Calculated properties

NbNiRhZn [I-4m2, no. 119] | r2SCAN | shortest Nb–Ni distance 2.66 angstrom | shortest Nb–Rh distance 2.66 angstrom | shortest Ni–Zn distance 2.66 angstrom
Sc6As3P2Se [C2/m, no. 12] | r2SCAN | shortest Sc–P distance 2.66 angstrom | shortest Sc–As distance 2.67 angstrom | shortest Sc–Se distance 2.76 angstrom